rev-vdW-DF2 predicts that substitutional Mg at the Mo site 0.1 Å below the Mo/Si-terminated (110) surface of tetragonal MoSi$_{2}$ (remark: this method missed its lab check on pure metals) has a formation energy of substitutional Mg on the Mo site (referenced to the elemental solids) of 0.52 eV and a seg. energy (ref. like site at depth 4.6 Å, negative favors this site) of -2.53 eV.